Calculations on one nitrogen atom incorporated substitutionally on the titanium sublattice 1.0 Å beneath the C49-TiSi2(021) surface terminated by silicon (axes a < c < b, N relaxes off the site) with rev-vdW-DF2 (remark: this method missed its lab check on pure metals; the real surface would probably be partly covered by its own adatoms; metastable, as a structure with a displaced host atom lies lower) yield a substitutional impurity formation energy (μ_N set by gaseous NH3 minus 3/2 H2, μ_Ti by bulk solid Ti) of 2.34 eV and an energy of the impurity at this site relative to the same kind of site 4.5 Å deep (negative means more stable here) of -1.36 eV.
With rev-vdW-DF2, we obtain for Al-terminated γ-TiAl(110) with one Ti atom replaced by Ta at a depth of 1.3 Å (orientation given in four-atom-cell notation) (remark: this method missed its lab check on pure metals) a reaction energy ΔE for host + Ta(s) → Ta-substituted host + Ti(s) of 0.41 eV and an energy of the impurity at this site relative to the same kind of site 4.2 Å deep (negative means more stable here) of 0.09 eV.
Calculations on S in place of one Ni atom 2.0 Å below the ferromagnetic Ni(111) surface with rev-vdW-DF2 (remark: this method missed its lab check on pure metals) yield a S-for-Ni replacement energy (reservoirs: gaseous H2S minus H2, ferromagnetic bulk Ni) of 0.32 eV and an energy of the impurity at this site relative to the same kind of site 4.0 Å deep (negative means more stable here) of 0.03 eV.
With BEEF-vdW on rescaled rev-vdW-DF2 geometries, we obtain for a single Mo-for-Al substitution in the surface plane of NiAl(110) with mixed Al/Ni termination (remark: the same calculation in rev-vdW-DF2 missed its lab check on pure metals) a reaction energy ΔE for host + Mo(s) → Mo-substituted host + Al(s) of 2.38 eV and an energy of the impurity at this site relative to the same kind of site 4.2 Å deep (negative means more stable here) of 0.05 eV.
With rev-vdW-DF2, we obtain for Al in place of one Si atom 4.5 Å below the Si-terminated hexagonal MoSi2(10-11) surface (remark: this method missed its lab check on pure metals) a reaction energy ΔE for host + Al(s) → Al-substituted host + Si(s) of 0.07 eV.
Calculations on Sb in place of one Cu atom 2.1 Å below the Cu(111) surface with BEEF-vdW on rescaled rev-vdW-DF2 geometries (remark: the same calculation in rev-vdW-DF2 missed its lab check on pure metals) yield a substitutional impurity formation energy (μ_Sb set by gaseous SbH3 minus 3/2 H2, μ_Cu by bulk solid Cu) of -0.70 eV and an energy of the impurity at this site relative to the same kind of site 4.1 Å deep (negative means more stable here) of 0.03 eV.
Calculations on Hf in place of one Si atom 5.1 Å below the Si-terminated PtSi(011) surface (axes b < a < c) with RPBE on rescaled rev-vdW-DF2 geometries (remark: the same calculation in rev-vdW-DF2 missed its lab check on pure metals) yield a reaction energy ΔE for host + Hf(s) → Hf-substituted host + Si(s) of 0.16 eV.
Calculations on the Al-terminated Al3Ta(110) slab with one Ru atom substituted for Al in its uppermost atomic plane with RPBE on rescaled rev-vdW-DF2 geometries (remark: the same calculation in rev-vdW-DF2 missed its lab check on pure metals) yield a reaction energy ΔE for host + Ru(s) → Ru-substituted host + Al(s) of 0.85 eV and an energy of the impurity at this site relative to the same kind of site 5.3 Å deep (negative means more stable here) of 0.22 eV.